Simulation summary

Calculations on the aqueous cleavage of the Al-P bond of Al(OH)2(H2O)-PH2 (a cluster model of AlP) by HCl (3 further explicit waters, etchant at 1 mol/L, its parts already together, a path on which the metal first binds the new group) with ωB97M-V/SMD//B3LYP-D4 (remark: this method missed its lab check; includes the metal's uptake of water; the metal may hold too few waters) yield an electronic energy of the product complex relative to the isolated reactants of -146.3 kJ mol⁻¹.